Calculated properties

crystal & system & theory & remark & mean static electronic polarizability [Å³] \\
\hline
gaseous InMeF & name: fluoro(methyl)indium & ωB97M-V without VV10//ωB97X-D3(BJ) & not checked against measurements & 8.65 \\
gaseous NH2 & name: amino radical & ωB97M-V without VV10//ωB97X-D3(BJ) & not checked against measurements & 1.80 \\
gaseous Te(NH2) & name: amidotellurium & ωB97M-V without VV10//ωB97X-D3(BJ) & not checked against measurements & 7.70 \\
gaseous GaH2(PH3) & name: dihydrido(phosphine)gallium & ωB97M-V without VV10//ωB97X-D3(BJ) & not checked against measurements & 11.4 \\